- GeBi2Te4, sheet: DFT (PBE) average electron effective mass 0.09 m₀
- Cd₅Zn₃S₇Se [R3m, No. 160]: DFT (PBE) average electron effective mass 0.12 m₀